Au-Bi compound Au2Bi3 (space group P63/mmc) | r2SCAN+rVV10 | magnetic moment 0.00 μB/atom
Ir3Ge2Te (space group P21/c) | DFT (LDA) | magnetic moment 0.00 μB/atom
NaNO (space group C2/m) | r2SCAN+rVV10 | magnetic moment 0.00 μB/atom
Co4Rh2O9 (cobalt rhodium oxide) (space group P-3c1) | DFT-r2SCAN | magnetic moment 0.00 μB/atom